Simulation summary

ωB97X-D3(BJ) predicts that the transition state of the gas-phase ligand exchange WO2Cl2 + SiH2Cl2 → WH(O)2Cl + SiHCl3 (singlet path) has an abs(ν_imag) of 111 cm^-1, an internuclear distance R(W–Si) of the additional bond between the two reactant fragments of 3.13 Å, a Mayer bond order for the additional inter-reactant W-Si bond of 0.15 and a Hirshfeld charge of the first reactant fragment of -0.03 e.